Computed values

PbTi2ZrS6 [P4/mmm]
functional: r²SCAN
remark: doubtful
density of states within about 0.2 eV of the Fermi energy: 0.512 states/eV per atom